Calculated properties

RPBE predicts that the substitutionally Sb-doped Σ5 (210)[001] symmetric tilt GB in fcc Cu (one Sb atom per 0.14 nm² of boundary, pulled along its normal at 0 K with the lateral lattice held, 30-site bicrystal 3.6 Å across at its narrowest with boundaries 12 Å apart, strain counted from the clean bicrystal's length, tension positive) has a normal stress at 0% elongation of -8.5 GPa, a normal stress at 3% elongation of -2.9 GPa, a normal stress at 6% elongation of 1.7 GPa, a normal stress at 9% elongation of 5.1 GPa, a normal stress at 12% elongation of 7.4 GPa and a normal stress at 15% elongation of 9.2 GPa. DFT (PBEsol) predicts that the Σ7 (321)[-111] symmetric tilt grain boundary in bcc Mo (pulled along its normal at 0 K with the lateral lattice held, 30-site bicrystal 2.7 Å across at its narrowest with boundaries 13 Å apart, 450 eV cutoff, strain counted from the clean bicrystal's length, tension positive) (remark: not fully relaxed) has a normal stress at 15% elongation of 15.9 GPa.